Calculated properties

GGA-PBEsol predicts that Rb₂ThAu₂Se₄ (space group C2/m, No. 12) (remark: doubtful: this method may have relaxed the cell to another structure than the given one) has a calculated band-gap energy of 0.54 eV. r²SCAN50 predicts that Sb₃AsO₄F₄ (space group P1, No. 1) (remark: doubtful: it includes the strain energy of another functional's geometry) has an enthalpy of mixing ΔH_mix from the P21 end members AsOF and SbOF of -11.81 meV/atom. r²SCAN gives Al₃N₂As (space group P3m1, No. 156) a density of 3.687 g cm⁻³, a mean nearest-neighbour distance of 1.979 Å, a cell parameter a of 3.371 Å, a unit-cell parameter c of 16.83 Å and a mean As-site bond distance (CN = 4) of 2.332 Å. GGA-PBEsol gives LuZn2SbSO5 (space group P1) a calculated band-gap energy of 1.27 eV.